First-principles data

Q: What does HSE06 give for Ta3Au [Cmmm] (under an applied pressure of 8 GPa)?
A: The density of states within about 0.2 eV of the Fermi energy is 0.580 states/eV per atom, the ⟨vF⟩ is 5.049 10⁵ m/s, the G_VRH is 64.43 GPa, the E_Hill is 177.1 GPa, the Poisson's ratio from the Hill-averaged bulk and shear moduli is 0.375 and the longitudinal wave velocity of the polycrystalline aggregate is 4.226 km s⁻¹.